the gas-phase reaction YCl2(NEtMe) → YCl2 + NEtMe was studied in r2SCAN-D4//PBE0-D3(BJ) (remark: not checked against measurements), where its BDE_298 equals 349.1 kJ mol⁻¹.
the gas-phase reaction Zr(NMe2)4(SMe2) → Zr(NMe2)4 + Me2S was studied in PBE0-D3(BJ) (remark: not checked against measurements), where its BDE_298 equals 41.1 kJ mol⁻¹ and its molar reaction entropy Δ_rS_m at 298 K and 1 bar equals 178 J/(mol K).
Within ωB97M(2)//PBE0-D3(BJ), the gas-phase reaction ZrCp2(OiPr)2 → ZrCp2(OiPr) + OiPr (remark: not checked against measurements) is found to have a BDE_298 of 409.5 kJ mol⁻¹.
the gas-phase reaction HfCl3(OH) → HfCl2(OH) + Cl was studied in CCSD(T)//PBE0-D3(BJ) (remark: not checked against measurements), where its BDE_298 equals 505.2 kJ mol⁻¹.
the gas-phase reaction TiCl(OH)3 → TiCl(OH)2 + OH was studied in ωB97M-V//PBE0-D3(BJ) (remark: not checked against measurements), where its BDE_298 equals 417.8 kJ mol⁻¹, its Gibbs free energy change of the reaction at 298 K and 1 bar equals 368 kJ mol⁻¹, its Gibbs free energy change of the reaction at 500 K and 1 bar equals 335 kJ mol⁻¹ and its Gibbs free energy change of the reaction at 700 K and 1 bar equals 302 kJ mol⁻¹.
Within ωB97M-V//PBE0-D3(BJ), the gas-phase reaction Hf(NHtBu)(OMe)3 → Hf(OMe)3 + NHtBu (remark: not checked against measurements) is found to have a BDE_298 of 410.6 kJ mol⁻¹, a Gibbs free energy change of the reaction at 298 K and 1 bar of 345 kJ mol⁻¹, a Gibbs free energy change of the reaction at 500 K and 1 bar of 297 kJ mol⁻¹ and a Gibbs free energy change of the reaction at 700 K and 1 bar of 249 kJ mol⁻¹.
Within PBE0-D3(BJ), the gas-phase reaction RuCl4 → RuCl3 + Cl (remark: not checked against measurements; a ground state's spin is unsure) is found to have a BDE_298 of 237.4 kJ mol⁻¹ and a molar reaction entropy Δ_rS_m at 298 K and 1 bar of 156 J/(mol K).
the gas-phase reaction AsMe2(OtBu) → AsMe2 + OtBu was studied in ωB97M(2)//PBE0-D3(BJ) (remark: not checked against measurements), where its BDE_298 equals 314.2 kJ mol⁻¹.
Within ωB97M-V//PBE0-D3(BJ), the gas-phase reaction ZnMe(iPr) → ZnMe + iPr (remark: this method missed its lab check) is found to have a BDE_298 of 259.9 kJ mol⁻¹, a Gibbs free energy change of the reaction at 298 K and 1 bar of 210 kJ mol⁻¹, a Gibbs free energy change of the reaction at 500 K and 1 bar of 175 kJ mol⁻¹ and a Gibbs free energy change of the reaction at 700 K and 1 bar of 140 kJ mol⁻¹.
the gas-phase reaction Co(MeCp)(CO)2 → Co(CO)2 + MeCp was studied in ωB97M-V//PBE0-D3(BJ) (remark: not checked against measurements; unsure, as CCSD(T) disagrees), where its BDE_298 equals 318.7 kJ mol⁻¹, its Gibbs free energy change of the reaction at 298 K and 1 bar equals 261 kJ mol⁻¹, its Gibbs free energy change of the reaction at 500 K and 1 bar equals 221 kJ mol⁻¹ and its Gibbs free energy change of the reaction at 700 K and 1 bar equals 182 kJ mol⁻¹.
the gas-phase reaction BeF2 → BeF + F was studied in PBE0-D3(BJ) (remark: not checked against measurements), where its BDE_298 equals 669.0 kJ mol⁻¹ and its molar reaction entropy Δ_rS_m at 298 K and 1 bar equals 137 J/(mol K).
the gas-phase reaction PCl2(OiPr) → PCl2 + OiPr was studied in CCSD(T)//PBE0-D3(BJ) (remark: not checked against measurements), where its BDE_298 equals 377.6 kJ mol⁻¹.
the gas-phase reaction Sb(NHMe)3 → Sb(NHMe)2 + NHMe was studied in CCSD(T)//PBE0-D3(BJ) (remark: not checked against measurements), where its BDE_298 equals 260.7 kJ mol⁻¹.
Within ωB97M-V//PBE0-D3(BJ), the gas-phase reaction TaF4(NEt2) → TaF4 + NEt2 (remark: not checked against measurements) is found to have a BDE_298 of 352.1 kJ mol⁻¹, a Gibbs free energy change of the reaction at 298 K and 1 bar of 295 kJ mol⁻¹, a Gibbs free energy change of the reaction at 500 K and 1 bar of 255 kJ mol⁻¹ and a Gibbs free energy change of the reaction at 700 K and 1 bar of 215 kJ mol⁻¹.
Within r2SCAN-D4//PBE0-D3(BJ), the gas-phase reaction La(dmp)3 → La(dmp)2 + dmp (dmp: 3-dimethylaminopropyl) (remark: not checked against measurements; the functionals disagree widely) is found to have a BDE_298 of 286.2 kJ mol⁻¹.
the gas-phase reaction BMe2Br → BMeBr + Me was studied in ωB97M(2)//PBE0-D3(BJ) (remark: not checked against measurements), where its BDE_298 equals 443.7 kJ mol⁻¹.